Computed values

[DFT (r2SCAN)] Mg3La4Ge (space group P4/mmm, No. 123), (110) facet, 13.9 Å thin film: work function φ = 3.28 eV